Simulation summary

Task: estimate the r²SCAN result for Cs3KMg2F9 in P-3m1.
Answer: minimum Mg–F interatomic distance 1.98 angstrom, minimum K–F interatomic distance 2.56 angstrom and minimum Cs–F interatomic distance 3.02 angstrom

Task: estimate the r2SCAN+rVV10 result for C10H12F6FeN4O6S2 in P-1.
Answer: C24 -3.9 GPa, C25 -2.0 GPa, C26 3.1 GPa, C34 -3.4 GPa, C35 2.4 GPa and C36 -0.2 GPa

Q: What does r2SCAN shifted to the HSE06 gap give for Cd2OTe in I-42d?
A: The index of refraction at 589 nm for light polarized perpendicular to the c-axis is 2.98 and the c-axis refractive index at 589 nm is 2.69.

Q: What does r2SCAN+U give for 2H-silver nickel oxide in P6_3/mmc?
A: The unscreened Drude plasma energy is 3.08 eV, the smallest principal Drude plasma energy ħω_p is 2.36 eV, the energy of the lowest plasmon mode is 7.61 eV, the solar-weighted absorptance of an optically thick sample is 64 %, the visible light transmission (VLT) through a 10 nm film is 68 % and the width of the hyperbolic region is 0.24 eV.

Q: What does r²SCAN give for CaY2SnC in P4/mmm?
A: The mean imaginary dielectric constant ε₂ due to interband transitions at wavelengths of 800 to 2500 nm is 13.

Q: What does r2SCAN+rVV10 give for Sr2OSe in P4/nmm?
A: The hydrostatic pressure coefficient of the energy gap is -41.6 meV/GPa, the calculated V(dE_g/dV) is 2.26 eV, the calculated volume deformation potential of the minimum direct band gap is 2.15 eV and the bulk modulus of elasticity is 54.4 GPa.

Task: estimate the r²SCAN result for Cs2NaAu2 in C2/c.
Answer: real permittivity ε′ at 633 nm 1.3 and imaginary relative permittivity (2nk) at 633 nm 6.4

Task: estimate the r²SCAN result for AgAuSe2 in C2/m.
Answer: density of states at the Fermi level 0.14 per eV per atom